r²SCAN+rVV10 run on BaCaRh2Si2 (P4mm) finished: Fermi-level density of states = 0.45 per eV per atom
r²SCAN run on Au4In2Bi (C2/c) finished: Fermi-level density of states = 0.35 per eV per atom
r²SCAN+rVV10 run on AuZrTe2 (Amm2) finished: Fermi-level density of states = 0.31 per eV per atom
r²SCAN run on Ca2Mg3Pd (R-3m) finished: Fermi-level density of states = 0.58 per eV per atom
r²SCAN run on Hf2VS4 (C2/m) finished: Fermi-level density of states = 0.33 per eV per atom
r²SCAN run on Ti5Ir6Cu (Immm) finished: Fermi-level density of states = 0.57 per eV per atom
r²SCAN run on YZrNi2 (P21/m) finished: Fermi-level density of states = 0.68 per eV per atom
r²SCAN run on SrPd4Au8 (I4/mmm) finished: Fermi-level density of states = 0.34 per eV per atom
r²SCAN run on HfZrIr (Pnma) finished: Fermi-level density of states = 0.72 per eV per atom
r²SCAN run on Y2NiIr3Si4 (P-4m2) finished: Fermi-level density of states = 0.48 per eV per atom
r²SCAN run on CaZn2Ga4 (C2/m) finished: Fermi-level density of states = 0.19 per eV per atom
r²SCAN run on Sc2Zr2Co3 (I213) finished: Fermi-level density of states = 0.70 per eV per atom
r²SCAN run on Ba2Cu6GaAl (R-3m) finished: Fermi-level density of states = 0.46 per eV per atom
r²SCAN+rVV10 run on SiAsPo3 (R-3) finished: Fermi-level density of states = 0.001 per eV per atom
r²SCAN+rVV10 run on Ba5YTe6 (C2/m) finished: Fermi-level density of states = 0.26 per eV per atom
r²SCAN+rVV10 run on RhAuBi4 (P4/mmm) finished: Fermi-level density of states = 0.33 per eV per atom